According to PBEsol+DMFT, Ti substituting for Ag in AgBC4N4 [P-43m] (1 in 4) has a largest lasting moment of a d shell in the paramagnet of 1.147 μB and a largest instantaneous moment of a d shell of 1.640 μB.

At the PBEsol+DMFT level, Rh2CuSi [Fm-3m] shows a largest lasting moment of a d shell in the paramagnet of 0.052 μB and a largest instantaneous moment of a d shell of 1.156 μB.

According to PBEsol+DMFT, In substituting for Ir in IrCo2Al3 [P4/mmm] (1 in 4) has a largest lasting moment of a d shell in the paramagnet of 0.297 μB and a largest instantaneous moment of a d shell of 1.340 μB.

According to PBEsol+DMFT, an antimony-on-tungsten substitution in wolframite NiWO4 (with 12.5% antimony) (remark: not the ground state) has a largest lasting moment of a d shell in the paramagnet of 1.823 μB and a largest instantaneous moment of a d shell of 1.879 μB.

According to PBEsol+DMFT, Sc3CoIn [P63/mmc] has a largest lasting moment of a d shell in the paramagnet of 0.056 μB, a largest instantaneous moment of a d shell of 1.367 μB and a mass enhancement of the quasiparticles of 1.024.

According to PBEsol+DMFT, Pt5Ni4Cu(1 1 0) surface [P4/mmm] (3.8 Å thick film) has a largest lasting moment of a d shell in the paramagnet of 0.636 μB, a largest instantaneous moment of a d shell of 1.081 μB and a mass enhancement of the quasiparticles of 1.934.

According to PBEsol+DMFT, spinel GeCu2O4 [I41/amd] (remark: not the ground state) has a largest lasting moment of a d shell in the paramagnet of 0.856 μB and a largest instantaneous moment of a d shell of 0.940 μB.

At the PBEsol+DMFT level, ScBiRu2O6 [R3] shows a largest lasting moment of a d shell in the paramagnet of 0.612 μB and a largest instantaneous moment of a d shell of 1.396 μB.

At the PBEsol+DMFT level, a (110)-oriented slab of InMnI3 (approximately 8 Å thick, indexed in the ordered unit cell, with Br on the outermost I sites) shows a largest lasting moment of a d shell in the paramagnet of 4.841 μB and a largest instantaneous moment of a d shell of 4.857 μB.

According to PBEsol+DMFT, Ta2NbW3 [Cmmm] has a largest lasting moment of a d shell in the paramagnet of 0.044 μB, a largest instantaneous moment of a d shell of 1.701 μB and a mass enhancement of the quasiparticles of 1.010.

According to PBEsol+DMFT, ScPd6Sb [P4/mmm] has a largest lasting moment of a d shell in the paramagnet of 0.005 μB, a largest instantaneous moment of a d shell of 0.678 μB and a mass enhancement of the quasiparticles of 1.027.

According to PBEsol+DMFT, a neutral copper-on-aluminum antisite in CuAl2O4 [Fd-3m] (periodic cell with 28 atoms) has a largest lasting moment of a d shell in the paramagnet of 1.590 μB and a largest instantaneous moment of a d shell of 1.675 μB.

At the PBEsol+DMFT level, a vanadium-on-chromium substitution in Cr2InS4 [I4_1/amd] (1 in every 8 substituted) shows a largest lasting moment of a d shell in the paramagnet of 3.457 μB and a largest instantaneous moment of a d shell of 3.639 μB.

According to PBEsol+DMFT, a nickel-on-bismuth substitution in eulytite (Bi4Si3O12) (1 in every 8 substituted) has a largest lasting moment of a d shell in the paramagnet of 1.829 μB and a largest instantaneous moment of a d shell of 1.873 μB.

At the PBEsol+DMFT level, neutral interstitial krypton in KNiRhCl6 [P312] (periodic cell with 27 atoms) shows a largest lasting moment of a d shell in the paramagnet of 1.880 μB and a largest instantaneous moment of a d shell of 1.914 μB.

According to PBEsol+DMFT, a palladium-on-indium substitution in CuAu-ordered CuInS2 [P-4m2] (1 in every 8 substituted) has a largest lasting moment of a d shell in the paramagnet of 0.062 μB and a largest instantaneous moment of a d shell of 0.586 μB.